Simulation summary

According to HSE06 hybrid DFT, Fe2GaV [Fm-3m] (-0.75% biaxial strain in the (001) plane) has a calculated energy gap of 1.02 eV.
According to LC-ωPBE, BaSrSSe [R3m] has a calculated energy gap of 7.73 eV.
According to HSE06 hybrid DFT, TaNbC2 [P4mm] has a calculated energy gap of 0.00 eV.
According to HISS, 8H-zinc monosulfide [P6_3mc] (-3.6% biaxial strain in the (10-10) plane, other dimensions held) has a calculated energy gap of 4.25 eV. In experiments on unstrained ZnS (8H, P63mc), the band gap is 3.83 eV.
At the DFT (PBEsol) level, RuPrSi [P4/nmm] shows a calculated energy gap of 0.00 eV.
According to HSE06 hybrid DFT, copper germanium telluride (Cu2GeTe3) [Imm2] (-2.25% uniaxial strain along [001], other dimensions held) has a calculated energy gap of 0.00 eV.
At the DSH level, CsClF2 [Pnnm] shows a calculated energy gap of 9.40 eV.
According to PBEsol+D3(BJ), Al2CaSrSi2O8F2 [C2] (-2.25% biaxial strain in the (010) plane) has a calculated energy gap of 5.41 eV.
At the HSE06 hybrid DFT level, AgSeO3 [P2_1/m] shows a calculated energy gap of 1.99 eV.
At the HSE06 hybrid DFT level, SnTi2 [P6_3/mmc] shows a calculated energy gap of 0.00 eV.
At the optB88-vdW level, NiFe5 [P4/mmm] (remark: not the ground state) shows a calculated energy gap of 0.00 eV.
According to evGW0@PBEsol, AlSc2N3 [P-3m1] (-1.5% biaxial strain in the (0001) plane, other dimensions held) has a calculated energy gap of 1.55 eV.
According to r2SCAN meta-GGA, Bi2Sn2Te2S3 [Cm] has a calculated energy gap of 0.49 eV.
At the TM level, LiNbO3-type ZnSnO3 [R3c] shows a calculated energy gap of 1.35 eV. When it is measured, the band gap is 3.4 eV.
According to r2SCAN meta-GGA, LiNbO3-type MgTiO3 [R3c] (-0.5% uniaxial strain along [0001]) has a calculated energy gap of 3.84 eV. In experiments on unstrained MgTiO3 (R-3), the band gap is 3.7 eV (298 K).
At the rev-vdW-DF2 level, YLuHgO2 [I4mm] (on the lattice of YLuAgO2) shows a calculated energy gap of 0.00 eV.
According to HSE06 hybrid DFT, potassium hexafluoroarsenate(V) (KAsF6) [R-3] (remark: doubtful: the cell may not be fully relaxed) has a calculated energy gap of 8.13 eV.
At the M06-HF level, Cd2Pb4S3Se3 [C2/m] (+1.5% uniaxial strain along [010]) shows a calculated energy gap of 5.60 eV.
At the GW (G₀W₀@HSE06) level, trizirconium tetranitride (Zr3N4) [R-3m] shows a calculated energy gap of 1.70 eV. In experiments on Zr3N4 (cubic Th3P4 type, I-43d), the band gap is 1.6 eV (direct; spectroscopy combined with theory, soft X-ray spectroscopy).
At the HSE06 hybrid DFT level, VHfTaN3 [P-6] shows a calculated energy gap of 0.00 eV.
According to HSEsol, MgAgSr2 [Amm2] has a calculated energy gap of 0.00 eV.
According to r2SCAN meta-GGA, Al4ScCuO8 [R3m] has a calculated energy gap of 1.65 eV.
According to DD-r2SCANH, PbSnAu2Ag2O4 [C2] (-1% biaxial strain in the (001) plane) has a calculated energy gap of 1.64 eV.
According to r2SCAN meta-GGA, Sc2Te [I4/mmm] (+3% biaxial strain in the (001) plane, other dimensions held) has a calculated energy gap of 0.00 eV.